Sr2LaFe3O9 (space group P-3m1); r²SCAN+U; conduction-band effective mass parallel to the ab plane: 0.19 m_0; electron effective mass along the c axis: 10 m_0
La2Au3Zn6 (space group P-62m); DFT-r2SCAN; C11: 103 GPa; C12: 74.4 GPa; C13: 56.6 GPa; C33: 122 GPa; C44: 15.5 GPa
Fe6Ge2B (space group P-62m); DFT-r2SCAN; ε_2 at 3 eV excluding the intraband (Drude) term: 13; ε_2 at 5 eV excluding the intraband (Drude) term: 9.5
Hf2Zr3Sb3 (space group P63/mcm); DFT-r2SCAN; Bader volume averaged over Hf sites: 16.4 Å^3; Bader volume averaged over Zr sites: 19.1 Å^3; Bader volume averaged over Sb sites: 29.3 Å^3
InNpCl5 (space group C2/c); r²SCAN+U; number of electrons in occupied 3p states per Cl atom: 5.3; DOS-weighted average of E − E_VBM over occupied Cl 3p states: -2.44 eV
LaVSn (space group P4/nmm); DFT-r2SCAN; magnitude of the V quadrupole coupling constant: 2.20 MHz; highest V NQR frequency: 0.471 MHz; electric field gradient V_zz at Sn: 2.08 ×10²¹ V/m²; tin electric field gradient (EFG) asymmetry parameter: 0.00
AgAl2 (space group P4/nmm); DFT-r2SCAN; Ag–Al nearest-neighbor distance: 2.79 Å; distance between nearest aluminum atoms: 2.82 Å
FeCoAs4 (space group P2/m); DFT-r2SCAN; C11: 304 GPa; C12: 105 GPa; C13: 59.7 GPa; C22: 195 GPa; C23: 38.4 GPa; C33: 340 GPa